Calculated properties

At the DFT (PBEsol) level, the (1 0 1) surface plane of SnGeSe₄ (space group P-42c) (10.1 Å slab) shows an E_vac − E_VBM of 5.4 eV.